[r2SCAN+SOC] TiTaPtAl3 (space group Amm2), (010) surface, 11.6 Å film: surface formation energy = 2.02 J m⁻²
[r2SCAN meta-GGA] KFeCl4 (space group P21/c), (001) surface, 14.6 Å film: surface formation energy = 0.07 J m⁻²
[MACE-MPA-0 (machine-learned potential)] MoPt (space group P4/mmm), (101) facet, 9.0 Å thick film: surface formation energy = 1.91 J m⁻²
[r2SCAN meta-GGA] HfN2Zr3 (space group Amm2), (010) facet, 7.6 Å thick film: surface formation energy = 2.20 J m⁻²